Calculated properties

## cubic diamond (C), substitutional Pt dopant, charge -1, spin 3/2, about Td symmetry, nucleus: C with 4 C at 1.52 to 1.54 Å, 5.06 Å from the atom with the most spin, mean of 12 alike
r²SCAN on HSE06 geometries results
remark: in a test radical the isotropic part was over 25% off the all-electron value
isotropic ¹³C hyperfine coupling constant: 1.85 MHz
axial component b of the carbon-13 hyperfine tensor (A∥ = a + 2b): 0.39 MHz